First-principles data

D019 Ti3Sn (space group P63/mmc) by BLYP (remark: doubtful: it includes the strain energy of another functional's geometry) → E_form -0.16 eV atom⁻¹
TiW2Mn (space group F-43m, No. 216), (1 1 0) face, film 10.8 angstroms in thickness by DFT (PBEsol) → average nearest-neighbor distance ⟨d_NN⟩ 2.586 Å, z_max − z_min of the slab's atomic positions 8.758 Å, minimum nearest-neighbour distance 2.498 Å
Na2LiCoH6 (space group P-3m1, No. 164), neutral O_i, cell size N_atoms = 60 by HSE06 hybrid DFT → largest displacement magnitude among host-lattice atoms 1.247 Å
Pt5Se6Te4 (space group P3m1), S substituting for Se (site 4 of 6), 1 in 18 by r²SCAN+D3(BJ) → density of states within about 0.4 eV of the Fermi energy 0.301 states/eV per atom
Pb3Sn2S4Se (space group I4mm, No. 107), (1 0 0) face, film 8.3 angstroms in thickness by r2SCAN meta-GGA (remark: doubtful: the cells may differ in a second way, such as a distortion that only some of them made, so their differences needn't come from the stated change) → electron affinity 3.30 eV
Mg3Y4Bi (space group R-3m, No. 166) by DFT (PBEsol) (remark: without LO-TO splitting) → ω_max(Γ) 223 cm⁻¹
LuPb2SbO6 (space group C2/m), neutral Lu-on-Pb antisite, 30-atom cell, from the pure elements by r2SCAN meta-GGA → ΔE_f -3.37 eV
K5F4Cl (space group R-3m, No. 166), neutral V_Cl, cell size N_atoms = 40 by r2SCAN meta-GGA → theoretical widest DOS gap near the Fermi level E_F 4.269 eV, theoretical E_LUMO − E_HOMO 0.318 eV
SrNi2Sb2 (space group P4/nmm), (100) surface, 8.9 Å film by DFT (PBEsol) → surface energy 0.81 J m⁻²
BaNiSn (space group P213), (001) surface, 3.4 Å film by MGGAC (remark: doubtful: the gap is so narrow that the bands may be crossed or inverted) → theoretical minimum direct band gap 0.148 eV
zircon gadolinium vanadate, (1 0 0) face, film 10.8 angstroms in thickness by DFT (PBEsol) → average nearest-neighbor distance ⟨d_NN⟩ 1.802 Å, z_max − z_min of the slab's atomic positions 9.685 Å, minimum nearest-neighbour distance 1.662 Å
FeCo2 (space group C2/m, No. 12), (1 1 0) face, film 10.2 angstroms in thickness by HSE06 hybrid DFT → magnetization M 2.35 μB per atom
CsReCl6 (space group R-3, No. 148) by PET-OMat-S (machine-learned potential) → lowest q = 0 optical phonon frequency ν_opt (minus sign if imaginary) 28.53 cm⁻¹
ordered Cd0.2Zn0.8S0.4Se0.6 (space group R3m, No. 160) by r2SCAN meta-GGA → directionally averaged hole effective mass (harmonic mean) 0.322 mₑ
Hf2Zn3Ga (space group Pmm2, No. 25) by r²SCAN-L → density of states within about 0.4 eV of the Fermi energy 0.433 states/eV per atom
HfCoNiIn (space group F-43m, No. 216), Pd_Ni, 1 in every 8 substituted by HSE06 hybrid DFT → density of states within about 0.4 eV of the Fermi energy 0.154 states/eV per atom, DOS spin polarization near E_F 75.35 %, net spin magnetic moment per cell 16 Bohr magnetons, maximum site-projected spin moment 1.812 Bohr magnetons
PdPtGe2S8 (space group C2/m, No. 12) by HSE06+D3 → average distance from Pd to its 6 nearest neighbors 2.364 Å, average distance from Pt to its 6 nearest neighbors 2.359 Å
KNaZn2BiSb (space group Cm, No. 8) by PET-OMat-S (machine-learned potential) → volume 30.6 Å³/atom
Fe3Pt2Ni3 (space group Pmmm, No. 47) by DFT (PBEsol) → density of states within about 0.4 eV of the Fermi energy 0.862 states/eV per atom, DOS spin polarization near E_F -37.28 %, maximum site-projected spin moment 2.989 Bohr magnetons
Sc5Al3 (space group C2/m), Zn substituting for Al (next to 12 Sc), 1 in 12 by PET-OMat-S (machine-learned potential) → energy of substitution 0.50 eV
CaIrNi (space group C2/m, No. 12), neutral Ir_Ni, vs. pure elements, 36 atoms/cell by HSE06 hybrid DFT (remark: doubtful: it includes the strain energy of another functional's geometry) → ΔE_f -0.63 eV
NaAgCdSe2 (space group P3m1, No. 156), (11-20) face, film 4.3 angstroms in thickness by HSE06 hybrid DFT → ionisation energy 5.20 eV
dihafnium silicide (Hf2Si) (space group I4/mcm, No. 140), Au_Si, 1 in every 8 substituted by mBEEF → energy of substitution 1.24 eV
TaW2SnS8 (space group P3m1, No. 156) by r²SCAN+rVV10 → density of states within about 0.4 eV of the Fermi energy 0.205 states/eV per atom